formula  symmetry  case  method  result
spinel magnesium scandium sulfide  -  -  mBJ  hole mass (harmonic mean over directions) 0.733 m_e
HfGe2SiO8  Cmmm, No. 65  neutral V_O defect (next to 2 Ge and 1 Si), periodic cell with 24 atoms  PBEsol  mean outward shift of the defect site's first shell of neighbours -0.014 Å; largest shift of a host atom 0.250 Å